Calculations on the CH₃CH₂CH₂CH₃/Rh(100) adsorption system with rev-vdW-DF2 (remark: this method missed its lab check on binding energies) yield a harmonic ΔG_ads at 200 °C, 10 Pa of 0.54 eV, a harmonic ΔG_ads at 300 °C, 10 Pa of 0.77 eV and a harmonic ΔG_ads at 400 °C, 10 Pa of 0.99 eV.

Calculations on cyclic CH(SiCl₃)CHCHCHCH adsorbed on the Si-terminated HfSi(210) surface (lattice parameters b < c < a) with rev-vdW-DF2 (remark: this method missed its lab check on binding energies) yield a harmonic ΔG_ads at 200 °C, 10 Pa of 0.18 eV, a harmonic ΔG_ads at 300 °C, 10 Pa of 0.46 eV and a harmonic ΔG_ads at 400 °C, 10 Pa of 0.73 eV.

Calculations on a CH₃OH surface species on C54-TiSi₂(131) with Si and Ti in the outermost layer (axis lengths a < b < c) with r2SCAN+rVV10//rev-vdW-DF2 (remark: the same calculation in rev-vdW-DF2 missed its lab check on binding energies) yield a harmonic ΔG_ads at 200 °C, 10 Pa of -0.25 eV, a harmonic ΔG_ads at 300 °C, 10 Pa of -0.02 eV and a harmonic ΔG_ads at 400 °C, 10 Pa of 0.21 eV.

Calculations on Zr(N(CH3)2)3Cp adsorbed on Si-terminated ZrSi2(021) (axes c < a < b) with optB88-vdW//rev-vdW-DF2 (remark: the same calculation in rev-vdW-DF2 missed its lab check on binding energies) yield a harmonic ΔG_ads at 200 °C, 10 Pa of 0.19 eV, a harmonic ΔG_ads at 300 °C, 10 Pa of 0.53 eV and a harmonic ΔG_ads at 400 °C, 10 Pa of 0.86 eV.